DFT results

| Compound | System | Theory | Remark | ¹⁷O QCC (C_Q) [MHz] |
|---|---|---|---|---|
| InGaZnO4 in a low-density amorphous state at 5.24 g/cm³ | O atom (bonded to 1 In, 1 Ga and 1 Zn; 3.29 Å from the defect) at an O vacancy holding one H (charge -1; as H on metal; the missing O was bonded to 1 Ga and 2 Zn; nearest metals Zn at 1.6 Å, Ga at 1.7 Å, Zn at 2.1 Å, Zn at 2.8 Å and Zn at 3.7 Å) | LAK on r²SCAN geometries | such values missed their lab check; a learned potential made the glass; it may ionize in a larger cell; metals trap two of the electrons, and in HSE06 such forms are almost never as stable as charge +1 | 4.07 |